Compound	Space group	Case	Method	Electron band mass [m0]
H2CaCdO2Cl2	P3m1	(3+3) SL	PBE	0.52
AlGaP2	P-4m2	4 + 4 superlattice	PBEsol+D3(BJ)	0.36